DFT results

We ran DFT-HSE06 on electrons in SrSm2Al2O7 (I4/mmm) and found that its max. power factor/τ (T = 300 K) is 3.1 ×10¹⁰ W/(m K² s), its max. power factor/τ (T = 600 K) is 8.0 ×10¹⁰ W/(m K² s) and its max. power factor/τ (T = 900 K) is 13 ×10¹⁰ W/(m K² s).